According to r2SCAN+rVV10, a single Co adatom on Cu(111) with 0.25 ML Al substituted into the top layer (remark: the added element's arrangement is assumed) has a nearest-neighbor Cu distance at the saddle point of the minimum-barrier hop of 2.28 Å, an elevation above the unadsorbed surface's outermost atom at the activated state of the easiest hop of 1.72 Å, a q_Bader(TS), lowest-barrier hop of -0.12 e and an absolute Hirshfeld spin moment of the adatom at the saddle point of the easiest hop of 2.10 μ_B.